Computed values

Boltzmann equation in r2SCAN run on potassium magnesium aluminum phosphide KMgAlP₂ in P2/m, temperature: 300 finished: directionally averaged lattice thermal conductivity κL at 300 K from the r2SCAN phonon BTE = 5.87 W m⁻¹ K⁻¹, κ_lat along the lowest-conductivity axis (T = 300 K, r²SCAN) = 2.65 W m⁻¹ K⁻¹, lattice thermal conductivity anisotropy κ_max/κ_min at 300 K (r2SCAN) = 3.2, mean relative phonon linewidth at 300 K (r2SCAN) = 1.0 %, proportion of κL due to wave-like phonon tunnelling at 300 K (Boltzmann equation, r2SCAN) = 2.16 %
Boltzmann equation in r2SCAN run on platinum selenide PtSe in P4₂/m, temperature: 300 finished: directionally averaged lattice thermal conductivity κL at 300 K from the r2SCAN phonon BTE = 16.94 W m⁻¹ K⁻¹, lattice contribution to the thermal conductivity along the least conducting axis at 300 K, calculated by solving the BTE with the r²SCAN functional = 14.56 W m⁻¹ K⁻¹, κph anisotropy ratio (max/min, 300 K, r2SCAN-BTE) = 1.24, mean relative phonon linewidth at 300 K (r2SCAN) = 0.4 %, proportion of κL due to wave-like phonon tunnelling at 300 K (Boltzmann equation, r2SCAN) = 0.72 %
Boltzmann equation in r2SCAN run on La2Hf2O5S2 in I4/mmm, temperature: 300 finished: directionally averaged lattice thermal conductivity κL at 300 K from the r2SCAN phonon BTE = 9.52 W m⁻¹ K⁻¹, κ_lat along the lowest-conductivity axis (T = 300 K, r²SCAN) = 4.70 W m⁻¹ K⁻¹, κph anisotropy ratio (max/min, 300 K, r2SCAN-BTE) = 2.52, average frequency-normalised phonon linewidth at 300 K (Boltzmann transport, r2SCAN) = 1.60 %, proportion of κL due to wave-like phonon tunnelling at 300 K (Boltzmann equation, r2SCAN) = 3.00 %
Boltzmann equation in r2SCAN run on Li3Zr3TiNi4In3Pb in Cm, temperature: 300 finished: directionally averaged lattice thermal conductivity κL at 300 K from the r2SCAN phonon BTE = 4.81 W m⁻¹ K⁻¹, lattice contribution to the thermal conductivity along the least conducting axis at 300 K, calculated by solving the BTE with the r²SCAN functional = 4.41 W m⁻¹ K⁻¹, κph anisotropy ratio (max/min, 300 K, r2SCAN-BTE) = 1.19, average frequency-normalised phonon linewidth at 300 K (Boltzmann transport, r2SCAN) = 0.86 %, proportion of κL due to wave-like phonon tunnelling at 300 K (Boltzmann equation, r2SCAN) = 3.38 %
Boltzmann equation in r2SCAN run on lithium tungsten nitride Li₂WN₂ in P6₃/mmc, temperature: 300 finished: directionally averaged lattice thermal conductivity κL at 300 K from the r2SCAN phonon BTE = 58.40 W m⁻¹ K⁻¹, κ_lat along the lowest-conductivity axis (T = 300 K, r²SCAN) = 12.97 W m⁻¹ K⁻¹, lattice thermal conductivity anisotropy κ_max/κ_min at 300 K (r2SCAN) = 6.3, mean relative phonon linewidth at 300 K (r2SCAN) = 0.4 %, proportion of κL due to wave-like phonon tunnelling at 300 K (Boltzmann equation, r2SCAN) = 0.21 %
Boltzmann equation in r2SCAN+rVV10 run on Li2CuSb in F-43m, temperature: 300 finished: directionally averaged lattice thermal conductivity κL at 300 K from the r2SCAN phonon BTE = 4.62 W m⁻¹ K⁻¹, lattice contribution to the thermal conductivity along the least conducting axis at 300 K, calculated by solving the BTE with the r²SCAN functional = 4.62 W m⁻¹ K⁻¹, κph anisotropy ratio (max/min, 300 K, r2SCAN-BTE) = 1.00, average frequency-normalised phonon linewidth at 300 K (Boltzmann transport, r2SCAN) = 2.76 %, proportion of κL due to wave-like phonon tunnelling at 300 K (Boltzmann equation, r2SCAN) = 4.94 %
Boltzmann equation in r2SCAN run on Be2GeO4 in R-3, temperature: 300 finished: directionally averaged lattice thermal conductivity κL at 300 K from the r2SCAN phonon BTE = 32.70 W m⁻¹ K⁻¹, lattice contribution to the thermal conductivity along the least conducting axis at 300 K, calculated by solving the BTE with the r²SCAN functional = 27.61 W m⁻¹ K⁻¹, κph anisotropy ratio (max/min, 300 K, r2SCAN-BTE) = 1.55, average frequency-normalised phonon linewidth at 300 K (Boltzmann transport, r2SCAN) = 0.40 %, proportion of κL due to wave-like phonon tunnelling at 300 K (Boltzmann equation, r2SCAN) = 2.00 %
Boltzmann equation in r2SCAN run on kesterite Ag₂ZnSnTe₄, temperature: 300 finished: directionally averaged lattice thermal conductivity κL at 300 K from the r2SCAN phonon BTE = 1.73 W m⁻¹ K⁻¹, lattice contribution to the thermal conductivity along the least conducting axis at 300 K, calculated by solving the BTE with the r²SCAN functional = 1.71 W m⁻¹ K⁻¹, κph anisotropy ratio (max/min, 300 K, r2SCAN-BTE) = 1.04, average frequency-normalised phonon linewidth at 300 K (Boltzmann transport, r2SCAN) = 3.81 %, proportion of κL due to wave-like phonon tunnelling at 300 K (Boltzmann equation, r2SCAN) = 4.48 %